Task: estimate the r2SCAN+rVV10 result for PS (space group P21/c).
Answer: shear modulus 8 GPa and Young's modulus 20 GPa